Computed values

SevenNet-l3i5 (machine-learned potential) gives AgRh$_2$Zr$_2$ [No. 127] a polycrystalline shear modulus in the Voigt-Reuss-Hill approximation of 31.93 GPa, a Hill-averaged Young's modulus of 88.79 GPa, a C$_{11}$ of 165.6 GPa, a C$_{12}$ of 127.2 GPa, a C$_{13}$ of 113.3 GPa and a C$_{33}$ of 177.5 GPa.

SevenNet-l3i5 (machine-learned potential) gives HgNaCsTe$_2$ [No. 119] a polycrystalline shear modulus in the Voigt-Reuss-Hill approximation of 5.97 GPa, a Hill-averaged Young's modulus of 15.90 GPa, a C$_{11}$ of 33.95 GPa, a C$_{12}$ of 9.69 GPa, a C$_{13}$ of 10.67 GPa and a C$_{33}$ of 17.70 GPa.

rVV10 gives As$_2$OS$_2$ [No. 1] a polycrystalline shear modulus in the Voigt-Reuss-Hill approximation of 11.46 GPa, a Hill-averaged Young's modulus of 28.94 GPa and an isotropic Poisson ratio (VRH) of 0.262.

MACE-MPA-0 (machine-learned potential) predicts that Nb4B2SnAs [P-6m2] has a polycrystalline shear modulus in the Voigt-Reuss-Hill approximation of 103.9 GPa, a Hill-averaged Young's modulus of 263.9 GPa, a C$_{11}$ of 290.0 GPa, a C$_{12}$ of 100.1 GPa, a C$_{13}$ of 156.3 GPa and a C$_{33}$ of 344.4 GPa.

PBEsol gives ZnAcAsO [No. 129] a polycrystalline shear modulus in the Voigt-Reuss-Hill approximation of 37.52 GPa, a Hill-averaged Young's modulus of 95.88 GPa, a C$_{11}$ of 159.3 GPa, a C$_{12}$ of 37.78 GPa and a C$_{13}$ of 45.57 GPa.

EAM (force field) gives MoW$_2$Ta [No. 99] a polycrystalline shear modulus in the Voigt-Reuss-Hill approximation of 120.5 GPa, a Hill-averaged Young's modulus of 313.2 GPa, a C$_{11}$ of 407.6 GPa, a C$_{12}$ of 184.8 GPa, a C$_{13}$ of 187.2 GPa and a C$_{33}$ of 411.9 GPa.

PBEsol predicts that Ag$_2$NaCl$_3$ [No. 139] has a polycrystalline shear modulus in the Voigt-Reuss-Hill approximation of 11.52 GPa, a Hill-averaged Young's modulus of 31.90 GPa, a C$_{11}$ of 58.33 GPa, a C$_{12}$ of 43.25 GPa, a C$_{13}$ of 34.42 GPa and a C$_{33}$ of 74.33 GPa.

SevenNet-l3i5 (machine-learned potential) gives EuRu2Si2 [I4/mmm] a polycrystalline shear modulus in the Voigt-Reuss-Hill approximation of 58.57 GPa, a Hill-averaged Young's modulus of 151.6 GPa, a C$_{11}$ of 226.0 GPa, a C$_{12}$ of 97.16 GPa, a C$_{13}$ of 76.47 GPa and a C$_{33}$ of 170.6 GPa.